DFT results

## RhCo [Pm-3m]
r2SCAN results
net magnetization: 1.63 μ_B/atom

## Co3Al [P-3m1], -3% uniaxial strain along [11-20]
PBE results
density of states within about 0.4 eV of the Fermi energy: 0.991 states/eV per atom
largest local magnetic moment (spin contribution): 1.721 Bohr magnetons
elastic strain energy: 8.283 meV atom⁻¹
stress along the uniaxial loading direction (positive for tension): -8.083 GPa

## In2GaAlO6 [P-6m2], -2.25% biaxial strain in the (0001) plane, other dimensions held
PET-OMat-S (machine-learned potential) results
elastic strain energy: 15.89 meV atom⁻¹
avg. in-plane stress (+ = tension): -10.26 GPa

## In3Ga3Al2P8 [P3m1]
PBE results
crystal density: 3.880 g/cm³
average distance from each atom to its closest neighbor: 2.426 Å
a-axis lattice constant: 4.000 Å
lattice constant c: 26.42 Å
average P-site bond length (4 nearest neighbors): 2.460 Å

## HfMoN2 [P-6m2], +0.8% biaxial strain in the (10-10) plane
MACE-MPA-0 (machine-learned potential) results
elastic strain energy: 2.384 meV atom⁻¹
avg. in-plane stress (+ = tension): 4.268 GPa

## IrMoO5 [Amm2], +4.5% biaxial strain in the (001) plane
PBE results
a-axis lattice constant: 3.945 Å
unit-cell parameter b: 4.113 Å
lattice constant c: 12.26 Å
crystal density: 6.147 g/cm³
average distance from each atom to its closest neighbor: 1.930 Å
min. O–1NN distance: 1.780 Å

## ZrTiN2 [P4/mmm], +3% uniaxial strain along [001], other dimensions held
PBE results
remark: without LO-TO splitting
highest phonon wavenumber at q = 0 (without LO–TO splitting): 544 cm^-1

## Zr3Sc [Pm-3m]
r2SCAN results
volume: 23.5 Å³ per atom

## SiGe3 [P3m1], -1.5% biaxial strain in the (0001) plane
PBEsol0 results
calculated E_g: 1.45 eV

## LaGaO3 [Pm-3m]
PBEsol results
transverse acoustic velocity v_T in polycrystalline form: 3.848 km s⁻¹
Debye temperature Θ_D from the average sound velocity: 563.4 K

## Sc3GaO6 [R32], R32 order with 38% unlike pairs
vdW-DF-cx results
remark: doubtful: it includes the strain energy of another functional's geometry
energy relative to the R3 ordering: -0.227 meV atom⁻¹

## YSc2GaN4 [P1]
PET-OMat-S (machine-learned potential) results
remark: without LO-TO splitting
highest phonon wavenumber at q = 0 (without LO–TO splitting): 610 cm^-1

## Ca2SnTiO6 [Pmm2]
r2SCAN results
remark: without LO-TO splitting
highest phonon wavenumber at q = 0 (without LO–TO splitting): 816 cm^-1

## NdNi9Si2 [I41/amd]
PBE results
formation energy: -0.47 eV per atom

## SnGe [Imm2], +2% biaxial strain in the (010) plane
GFN1-xTB (tight binding) results
elastic strain energy: 5.285 meV atom⁻¹
avg. in-plane stress (+ = tension): 1.531 GPa

## LaB2 [P6/mmm], +1.5% biaxial strain in the (11-20) plane
PBE results
remark: without LO-TO splitting
highest phonon wavenumber at q = 0 (without LO–TO splitting): 589 cm^-1